Calculated properties

With PBEsol, we obtain for cubic MgLuYAl (space group F-43m, cubic) (remark: without LO-TO splitting) a highest-frequency Γ mode without LO–TO splitting of 243 cm-1.